- AlTa4C2 (Cmcm): DFT (r2SCAN) volume-specific absorption cross-section σ_abs/V of a small sphere in H₂O (400–700 nm) 13 μm²/μm³, volume-specific absorption cross-section σ_abs/V of a small sphere in H₂O (700–1350 nm) 5.1 μm²/μm³
- BaIr2Zn (R-3m): DFT (r2SCAN) volume-specific absorption cross-section σ_abs/V of a small sphere in H₂O (400–700 nm) 19 μm²/μm³, volume-specific absorption cross-section σ_abs/V of a small sphere in H₂O (700–1350 nm) 4.9 μm²/μm³
- In3Pd2Mg8 (Cmmm): DFT (r2SCAN) volume-specific absorption cross-section σ_abs/V of a small sphere in H₂O (400–700 nm) 14 μm²/μm³, volume-specific absorption cross-section σ_abs/V of a small sphere in H₂O (700–1350 nm) 2.9 μm²/μm³
- RhLaP (I4_1md): DFT (r2SCAN) volume-specific absorption cross-section σ_abs/V of a small sphere in H₂O (400–700 nm) 17 μm²/μm³, volume-specific absorption cross-section σ_abs/V of a small sphere in H₂O (700–1350 nm) 5.6 μm²/μm³
- La2SiTe (P6_3/mmc): r2SCAN+rVV10 volume-specific absorption cross-section σ_abs/V of a small sphere in H₂O (400–700 nm) 12 μm²/μm³, volume-specific absorption cross-section σ_abs/V of a small sphere in H₂O (700–1350 nm) 6.1 μm²/μm³
- Ga3IrCo2 (P4/mmm): DFT (r2SCAN) volume-specific absorption cross-section σ_abs/V of a small sphere in H₂O (400–700 nm) 17 μm²/μm³, volume-specific absorption cross-section σ_abs/V of a small sphere in H₂O (700–1350 nm) 6.6 μm²/μm³
- AgRu4Zr5 (P4/mmm): DFT (r2SCAN) volume-specific absorption cross-section σ_abs/V of a small sphere in H₂O (400–700 nm) 12 μm²/μm³, volume-specific absorption cross-section σ_abs/V of a small sphere in H₂O (700–1350 nm) 4.9 μm²/μm³
- Pb2Cs3Br9 (P-3m1): r2SCAN+rVV10 volume-specific absorption cross-section σ_abs/V of a small sphere in H₂O (400–700 nm) 7.1 μm²/μm³, volume-specific absorption cross-section σ_abs/V of a small sphere in H₂O (700–1350 nm) 7.3 μm²/μm³
- AlGa2IrSc3Ge2 (Amm2): DFT (r2SCAN) volume-specific absorption cross-section σ_abs/V of a small sphere in H₂O (400–700 nm) 8.8 μm²/μm³, volume-specific absorption cross-section σ_abs/V of a small sphere in H₂O (700–1350 nm) 3.4 μm²/μm³
- GaLi2Rb3F9 (P-3m1): DFT (r2SCAN) volume-specific absorption cross-section σ_abs/V of a small sphere in H₂O (400–700 nm) 0.11 μm²/μm³, volume-specific absorption cross-section σ_abs/V of a small sphere in H₂O (700–1350 nm) 3.1 μm²/μm³
- Ir3BaSi2 (P6/mmm): DFT (r2SCAN) volume-specific absorption cross-section σ_abs/V of a small sphere in H₂O (400–700 nm) 23 μm²/μm³, volume-specific absorption cross-section σ_abs/V of a small sphere in H₂O (700–1350 nm) 4.3 μm²/μm³
- In2AuBa2 (Amm2): DFT (r2SCAN) volume-specific absorption cross-section σ_abs/V of a small sphere in H₂O (400–700 nm) 27 μm²/μm³, volume-specific absorption cross-section σ_abs/V of a small sphere in H₂O (700–1350 nm) 8.4 μm²/μm³
- BiSnAu2 (Pm): DFT (r2SCAN) volume-specific absorption cross-section σ_abs/V of a small sphere in H₂O (400–700 nm) 11 μm²/μm³, volume-specific absorption cross-section σ_abs/V of a small sphere in H₂O (700–1350 nm) 2.1 μm²/μm³
- Ga3Pd12Sb (P4/mmm): DFT (r2SCAN) volume-specific absorption cross-section σ_abs/V of a small sphere in H₂O (400–700 nm) 12 μm²/μm³, volume-specific absorption cross-section σ_abs/V of a small sphere in H₂O (700–1350 nm) 3.1 μm²/μm³
- FeV5 (Cmmm): DFT (r2SCAN) volume-specific absorption cross-section σ_abs/V of a small sphere in H₂O (400–700 nm) 11 μm²/μm³, volume-specific absorption cross-section σ_abs/V of a small sphere in H₂O (700–1350 nm) 3.3 μm²/μm³
- Y2NiGe3 (Pmm2): DFT (r2SCAN) volume-specific absorption cross-section σ_abs/V of a small sphere in H₂O (400–700 nm) 15 μm²/μm³, volume-specific absorption cross-section σ_abs/V of a small sphere in H₂O (700–1350 nm) 4.9 μm²/μm³
- MnIrCuGa (F-43m): DFT (r2SCAN) volume-specific absorption cross-section σ_abs/V of a small sphere in H₂O (400–700 nm) 14 μm²/μm³, volume-specific absorption cross-section σ_abs/V of a small sphere in H₂O (700–1350 nm) 5.0 μm²/μm³
- Al2CuY (Cmcm): DFT (r2SCAN) volume-specific absorption cross-section σ_abs/V of a small sphere in H₂O (400–700 nm) 19 μm²/μm³, volume-specific absorption cross-section σ_abs/V of a small sphere in H₂O (700–1350 nm) 8.0 μm²/μm³
- Ni4Fe (I4/m): DFT (r2SCAN) volume-specific absorption cross-section σ_abs/V of a small sphere in H₂O (400–700 nm) 12 μm²/μm³, volume-specific absorption cross-section σ_abs/V of a small sphere in H₂O (700–1350 nm) 3.9 μm²/μm³
- Zr3PdPt2ZnIn2 (Amm2): DFT (r2SCAN) volume-specific absorption cross-section σ_abs/V of a small sphere in H₂O (400–700 nm) 13 μm²/μm³, volume-specific absorption cross-section σ_abs/V of a small sphere in H₂O (700–1350 nm) 4.1 μm²/μm³
- CaScSb (I4/mmm): r2SCAN+rVV10 volume-specific absorption cross-section σ_abs/V of a small sphere in H₂O (400–700 nm) 9.8 μm²/μm³, volume-specific absorption cross-section σ_abs/V of a small sphere in H₂O (700–1350 nm) 8.0 μm²/μm³
- CuMg2Ca (P4/nmm): DFT (r2SCAN) volume-specific absorption cross-section σ_abs/V of a small sphere in H₂O (400–700 nm) 24 μm²/μm³, volume-specific absorption cross-section σ_abs/V of a small sphere in H₂O (700–1350 nm) 2.7 μm²/μm³
- WTe2 (C2/m): r2SCAN+rVV10 volume-specific absorption cross-section σ_abs/V of a small sphere in H₂O (400–700 nm) 6.4 μm²/μm³, volume-specific absorption cross-section σ_abs/V of a small sphere in H₂O (700–1350 nm) 3.4 μm²/μm³
- Ru2NbTaLa (I-4m2): DFT (r2SCAN) volume-specific absorption cross-section σ_abs/V of a small sphere in H₂O (400–700 nm) 10 μm²/μm³, volume-specific absorption cross-section σ_abs/V of a small sphere in H₂O (700–1350 nm) 5.2 μm²/μm³
- Cu12Pd3Rh (P4/mmm): DFT (r2SCAN) volume-specific absorption cross-section σ_abs/V of a small sphere in H₂O (400–700 nm) 19 μm²/μm³, volume-specific absorption cross-section σ_abs/V of a small sphere in H₂O (700–1350 nm) 5.0 μm²/μm³
- AuPtYCa (Amm2): DFT (r2SCAN) volume-specific absorption cross-section σ_abs/V of a small sphere in H₂O (400–700 nm) 22 μm²/μm³, volume-specific absorption cross-section σ_abs/V of a small sphere in H₂O (700–1350 nm) 7.0 μm²/μm³
- AuPdCa2P2 (P-6m2): DFT (r2SCAN) volume-specific absorption cross-section σ_abs/V of a small sphere in H₂O (400–700 nm) 18 μm²/μm³, volume-specific absorption cross-section σ_abs/V of a small sphere in H₂O (700–1350 nm) 9.8 μm²/μm³
- Pd6ZrMg (P4/mmm): DFT (r2SCAN) volume-specific absorption cross-section σ_abs/V of a small sphere in H₂O (400–700 nm) 11 μm²/μm³, volume-specific absorption cross-section σ_abs/V of a small sphere in H₂O (700–1350 nm) 4.9 μm²/μm³
- AlAuPdSc (F-43m): DFT (r2SCAN) volume-specific absorption cross-section σ_abs/V of a small sphere in H₂O (400–700 nm) 28 μm²/μm³, volume-specific absorption cross-section σ_abs/V of a small sphere in H₂O (700–1350 nm) 4.0 μm²/μm³
- Ti2ON (P4/mmm): DFT (r2SCAN) volume-specific absorption cross-section σ_abs/V of a small sphere in H₂O (400–700 nm) 47 μm²/μm³, volume-specific absorption cross-section σ_abs/V of a small sphere in H₂O (700–1350 nm) 1.4 μm²/μm³
- CuIrCaGe2 (I-4m2): DFT (r2SCAN) volume-specific absorption cross-section σ_abs/V of a small sphere in H₂O (400–700 nm) 24 μm²/μm³, volume-specific absorption cross-section σ_abs/V of a small sphere in H₂O (700–1350 nm) 6.5 μm²/μm³
- Ga2Pd3S2 (R-3m): DFT (r2SCAN) volume-specific absorption cross-section σ_abs/V of a small sphere in H₂O (400–700 nm) 20 μm²/μm³, volume-specific absorption cross-section σ_abs/V of a small sphere in H₂O (700–1350 nm) 8.2 μm²/μm³